Calculated properties

amorphous SiO2 film surface with an areal OH density of 4.1/nm², isopropoxodimethylaluminium adsorbed on a full inhibitor layer of acetic acid (bound by AcOH + OH* → C2H3O2* + H2O; 3.4 per nm²), 1.45 nm² cell, gas at 10 Pa; transition-state theory on optB88-vdW//r²SCAN+rVV10 (remark: not checked against measurements; one patch of a glass that a learned potential made; the slab has a lower form; with estimated vibrations); log₁₀ of the equilibrium fractional surface coverage of the undissociated molecule at 250 °C, reactions excluded: -2.3
NH2/NH-terminated amorphous Si3N4 (4.3 NH2/nm², 4.3 NH/nm²), MoO2Cl2 adsorbed on a full inhibitor layer of pivalic acid (bound by tBuCOOH + NH2* → C5H9O2* + NH3; 3.4 per nm²), 1.16 nm² cell, gas at 10 Pa; transition-state theory on r²SCAN+rVV10 (remark: not checked against measurements; one patch of a glass that a learned potential made; the slab has a lower form; with estimated vibrations); log₁₀ of the equilibrium fractional surface coverage of the undissociated molecule at 400 °C, reactions excluded: -10.8